Compound, Symmetry, Case, Functional, Remark, Result
amorphous SiO₂ film surface with an areal OH density of 4.1/nm², -, "reaction O-H* + MoCl5 → O-MoCl4* + HCl at a full inhibitor layer of butyl(dimethylamino)dimethylsilane (bound by SiMe2(nBu)(NMe2) + H* → SiC6H15* + C2H7N; 2.1 per nm²), 1.45 nm² cell", optB88-vdW//r2SCAN+rVV10, not checked against measurements; one patch of a glass that a learned potential made; the slab has a lower form, "ΔE_r for forming the adsorbed products from the non-interacting reactants 0.38 eV; ΔE, separated reactants → separated products 0.18 eV"
second transition state in the aqueous cleavage of the Ga-O bond of Ga(OH)2(H2O)-OSi(OH)3 (a cluster model of a silicate of Ga) by HF with H3O⁺, -, "3 further explicit waters, etchant at 1 mol/L, its parts already together, a path on which the metal first binds the new group; at this point: H transfer", ωB97M-V/SMD//B3LYP-D4, -, Ga(central)–O(leaving) Wiberg index 0.41; intrinsic atomic orbital partial charge on the central gallium atom 1.40 e; IAO partial charge of the leaving oxygen atom -0.94 e
CH₃NCH₂(a) → CH₃NCH(a) + H(a) on the W(110) facet, -, -, harmonic transition-state theory on rev-vdW-DF2, this method missed its lab check on barriers, "log10(k_f/s⁻¹) at 200 °C 11.2; log10(k_f/s⁻¹) at 300 °C 11.6; log10(k_f/s⁻¹) at 400 °C 11.9; log10(k_rev/s⁻¹) at 300 °C, per site at unit coverages 4.4; log10 of the reaction probability per gas-surface collision at 300 °C 0.0"
amorphous Al₂O₃ film surface with an areal OH density of 7.2/nm², -, "reaction [C5H7O2]* + Mo(NtBu)2(NMe2)2 → NMe2* + [C5H7O2]Mo(NtBu)2(NMe2)* (Mo(NtBu)2(NMe2)2 = bis(tert-butylimido)bis(dimethylamido)molybdenum) at a full inhibitor layer of acetylacetone (enol) (bound by Hacac + OH* → C5H7O2* + H2O; 3.6 per nm²), less one molecule per cell,, 1.11 nm² cell, gas at 10 Pa", transition-state theory on ωB97M-V//r2SCAN+rVV10, "not checked against measurements; a lower path may exist; crowded by its periodic images; one patch of a glass that a learned potential made; the product can fall back, so it assumes a further step that takes 1 s; the slab has a lower form; with estimated vibrations", "base-10 logarithm of the per-site net rate in s⁻¹ at 150 °C, assuming no competing reactions -27.1; base-10 logarithm of the per-site net rate in s⁻¹ at 250 °C, assuming no competing reactions -25.8; base-10 logarithm of the per-site net rate in s⁻¹ at 350 °C, assuming no competing reactions -25.0"
B-doped wurtzite GaN with B on 8.33% of cation sites, -, "stress-free, one quasi-random Ga44B4N48 cell", PBEsol, not checked against measurements, longitudinal sound velocity v_33^D 8.14 km s⁻¹
reaction Rh(acac)3(g) + 6 chd(g) → Rh(s) + 11/2 C6H6(g) + 6 CH3C(CH2)OH(g), -, "acac: acetylacetonate, chd: 1,3-cyclohexadiene", RPBE//rev-vdW-DF2, "this method missed its lab check, putting depositions too far uphill", ΔE_rxn (electronic) -2.41 eV; reaction free energy at 200 °C with each gas at 1 bar -6.14 eV; reaction free energy at 300 °C with each gas at 1 bar -6.87 eV; reaction free energy at 400 °C with each gas at 1 bar -7.60 eV
beta-Si₃N₄, -, "vanadium substituting for silicon, net spin 2 μB at charge -1 and 3 μB at charge -2", r2SCAN, such energies were too low in their lab check, "vertical photoionisation energy for electron release from charge state -2 1.12 eV; vertical optical emission energy, defect to valence band, charge -2 before capture 3.86 eV"
perovskite-phase GdScO₃, -, "(001) film at +3% biaxial strain, space group Cc", r2SCAN+rVV10, not checked against measurements; 4f levels left out, theoretical energy gap 4.82 eV
the gas-phase reaction SiBr(CH3)3 → Si(CH2)(CH3)2 + HBr, -, -, r2SCAN-D4//PBE0-D3(BJ), not checked against measurements, ΔH_298K of reaction 322.9 kJ mol⁻¹
the aqueous cleavage of the Si-O bond of Si(OH)2-O in the ring Si(OH)2O(SiH2O)2 (a cluster model of strained SiO2) by HF2⁻, -, "3 further explicit waters, etchant at 1 mol/L, associative path", ωB97M-V/C-PCM//B3LYP-D4, this method missed its lab check; the change with temperature is unreliable, log10 of the reaction rate per bond in 1/s from the Eyring equation at 80 °C with 1 M etchant 5.2
pre-reaction complex in the gas-phase reaction of MoF₆ with Si(NH₂)₄ to give Mo(NHSi(NH₂)₃)F₅ and HF, -, singlet; second reactant: a molecular model of an amino group; surface modeled: silicon nitride, PBE0-D3(BJ)//ωB97X-D3(BJ), not checked against measurements, relative enthalpy at 298 K (vs. separated reactants) -57.3 kJ mol⁻¹
V_O + 2 H near the a-Al₂O₃/a-InGa₃Zn₂O₈ interface, -, 0.8 Å into the amorphous InGa3Zn2O8 from interface 2, HSE06, one site in one model; a lower structure may be missing; an unsure charge correction; not checked against measurements, "passivation energy gain relative to 2 free H atoms (positive = bound), for charge +2 both with and without the added atoms 4.88 eV"
monoclinic HfO₂, P2₁/c, "V_O, fourfold O site, charge +2", HSE06, a lower structure may have been missed; this charge state may not be the stable one, d(vacancy–O) for the 3rd closest O 2.45 angstrom; vacancy–O distance (4th nearest O atom) 2.48 angstrom
CHCHNH₂(a) → CHCHNH(a) + H(a) on the Si-terminated (111) face of NiSi₂, -, -, harmonic transition-state theory on rev-vdW-DF2, this method missed its lab check on barriers, "log10(k_f/s⁻¹) at 200 °C 5.3; log10(k_f/s⁻¹) at 300 °C 6.4; log10(k_f/s⁻¹) at 400 °C 7.2; log10(k_rev/s⁻¹) at 300 °C, per site at unit coverages 2.9"
reaction Ti(cyclo[CCHCHCHCH])* → Ti* + cyclo[CCHCHCHCH]* on Si-terminated C54-TiSi2(111) precovered with 8.8 Si per nm², -, 1.36 nm² cell, harmonic transition-state theory on r2SCAN+rVV10//rev-vdW-DF2, the same calculation in rev-vdW-DF2 missed its lab check on clean surfaces' barriers; the surface itself rearranges; the saddle is mainly another motion than the bond's breaking, "log10(k_f/s⁻¹) at 200 °C -18.9; log10(k_f/s⁻¹) at 300 °C -13.2; log10(k_f/s⁻¹) at 400 °C -9.2; log10(k_rev/s⁻¹) at 300 °C, per site at unit coverages 3.4"
GaP, P6₃mc, "slip on (101̄0) with slip vector [0001], between atomic planes 2.22 Å apart", PBEsol on r2SCAN geometries, not checked against measurements, "unstable stacking energy, atoms relaxed only perpendicular to the fault plane 1630 mJ/m²"
otherwise pristine Si(001)-2×1 surface except for one Ge atom located just underneath the site, -, "reaction SiH2* → SiH* + H* (decomposition of an adsorbed fragment; the group's H moves to a surface Si atom that is bonded to its site) bridging neighbouring atoms of two dimers in one row (Si and Si), 2.36 nm² cell", HSE06-D3(BJ)//r2SCAN+rVV10, "r2SCAN+rVV10 missed its lab check on barriers; a state with two lone dangling bonds may have a lower, spin-polarized form", activation energy E_a 1.04 eV; reverse reaction barrier 0.74 eV
gaseous Ta(NEtMe)2, -, name: bis(ethylmethylamido)tantalum, ωB97X-D3(BJ), -, Ta–N interatomic distance (central atom to ligand) 1.945 angstrom; N-Ta-N bond angle 133 deg
the reactant complex of the gas-phase addition MoO2Br2 + CH3OH → MoO(CH3O)(OH)Br2, -, singlet, ωB97X-D3(BJ), -, "entropy minus the summed entropies of the isolated reactants, all at 1 bar and 298 K -151.9 J/(mol K); sum of Hirshfeld charges on the atoms of the first reactant -0.14 e"
gaseous Hf(SiCl2F)F3, -, -, ωB97X-D3(BJ), -, molecular dipole moment 0.72 D
reaction MoOCl4(g) + 3 CH3OH(g) → Mo(s) + 3 HCHO(g) + 4 HCl(g) + H2O(g), -, -, r2SCAN+rVV10//rev-vdW-DF2, "this method missed its lab check, putting depositions too far uphill", ΔE_rxn (electronic) 4.68 eV; reaction free energy at 200 °C with each gas at 1 bar 1.46 eV; reaction free energy at 300 °C with each gas at 1 bar 0.93 eV; reaction free energy at 400 °C with each gas at 1 bar 0.38 eV
(0001̄)-oriented 4H-SiC with an otherwise H-saturated surface, -, "reaction H(g) + SiH2Cl* → SiH2* + HCl(g) (abstraction by a radical) at a surface C atom, a neighbouring C bears H, 0.98 nm² cell", transition-state theory on HSE06-D3(BJ)//r2SCAN+rVV10, r2SCAN+rVV10 missed its lab check on barriers, lg(r/s⁻¹) per vacant site for reaction from the gas phase at 1100 °C and 1 Torr 3.3; lg(r/s⁻¹) per vacant site for reaction from the gas phase at 1350 °C and 1 Torr 3.7; lg(r/s⁻¹) per vacant site for reaction from the gas phase at 1600 °C and 1 Torr 4.0
"a stack of MoSe2, MoSe2 and WSe2 (bottom to top) in AbA BcB AbA stacking", -, "sites lettered from the bottom, anions in capitals, strained to a common lattice", HSE06 on r2SCAN+rVV10 geometries, not checked against measurements, contribution of layer 2 from the bottom to the conduction band minimum 0.00 %; contribution of layer 3 from the bottom to the conduction band minimum 0.00 %
amorphous InGaZnO₄ quenched at 3 K/ps, -, "O atom (neighbours Ga at 1.94 Å (which has 5 O), Zn at 2.00 Å (4 O), Zn at 2.00 Å (4 O), Ga at 2.05 Å (4 O); 2.39 Å from the defect) at interstitial H (charge -1; as H on metal; nearest metals Ga at 1.7 Å, Zn at 1.9 Å, Ga at 2.4 Å, Ga at 2.6 Å and Ga at 3.2 Å)", r2SCAN, such values missed their lab check; a learned potential made the glass; usually not the lowest form at this charge, C_Q(¹⁷O) 1.99 MHz; asymmetry parameter η of the electric field gradient tensor 0.82
reaction CNH2* → NH2* + C* on Ni/Si-terminated NiSi(010) (axes b < a < c), -, -, harmonic transition-state theory on rev-vdW-DF2, this method missed its lab check on barriers, "log10(k_f/s⁻¹) at 200 °C 4.0; log10(k_f/s⁻¹) at 300 °C 5.7; log10(k_f/s⁻¹) at 400 °C 6.8; log10(k_rev/s⁻¹) at 300 °C, per site at unit coverages 2.3"
"In-Ga-Zn oxide (amorphous, 4:2:3 metal atomic ratio)", -, "32 In atoms, defect-free, quenched sample 4", r2SCAN, not checked against measurements; a learned potential made the glass, mean initial-state 1s binding energy of the 14 In atoms bound to 5 O minus that of all In atoms 0.06 eV; mean initial-state 1s binding energy of the 17 In atoms bound to 6 O minus that of all In atoms -0.09 eV
the aqueous cleavage of the Si-H bond of Si(OH)2F-H by OH⁻, -, "3 further explicit waters, etchant at 1 mol/L, associative path", ωB97M-V/SMD//B3LYP-D4, "this method missed its lab check; in ωB97M-V/SMD it lies below a neighboring minimum, so is no barrier from that side", ΔG‡ for H transfer via TS3 measured from the separated reactants at 25 °C -1.3 kJ mol⁻¹
hexagonal La2O3, P-3m1, "S on O's site, on the 1a site with 6 La + 6 O neighbours at a mean 2.94 Å, in the growth that favours it most, with chemical potentials relative to the elements of -5.01 eV for S and -6.12 eV for O", r2SCAN with HSE06 band edges, the defect may not keep this charge in a larger cell; not checked against measurements, defect formation energy at the valence band maximum (q = -1) 6.43 eV; defect formation energy at the valence band maximum (q = -2) 11.81 eV
isolated neutral S–Ir atom pair, -, "lowest electronic state found, relative to the separate atoms", scalar-relativistic CCSD(T), "not checked against measurements; lacks spin-orbit coupling, which matters here", interatomic potential energy U(r) at r = 1.6 Å 1.395 eV; interatomic potential energy U(r) at r = 1.8 Å -2.904 eV; interatomic potential energy U(r) at r = 2 Å -4.130 eV
bond-breaking step that turns adsorbed Hf(NH)I₂ into adsorbed Hf(NH)I plus iodine adatom on Hf/N-terminated HfN(100), -, -, optB88-vdW//rev-vdW-DF2, the same calculation in rev-vdW-DF2 missed its lab check; the program warned about an electronic state, activation barrier relative to the adsorbed reactant 0.23 eV
diamond cubic Si, Fd3̄m, "substitutional rhodium impurity (Rh_Si), charge +1, no free-carrier scattering, 1e20 defects/cm³", PBEsol (partly with r2SCAN force constants) + T-matrix and Boltzmann transport, "the same calculation in r2SCAN missed its lab check on dopants that give free carriers; from a small supercell, whose images affect the defect strongly", "lattice thermal conductivity suppression (1 − κ_L/κ_L,0) at room temperature 51 %; Δ(1/κ) at room temperature 8.0 m K/kW"
"RuF₄* → RuF₃* + F* on I-precovered, Al-terminated RuAl(100) (4.7 I/nm²)", -, 1.07 nm² cell, RPBE//rev-vdW-DF2, this method puts whole depositions too far uphill, "reaction energy relative to isolated adsorbed species, without coadsorbate interactions -1.04 eV"